First-principles data

DFT-r2SCAN gives Fe2Mn3Ni2Pt (R3m) (on the lattice of Fe2CoMn3Ni2) a calculated bandgap of 0.00 eV.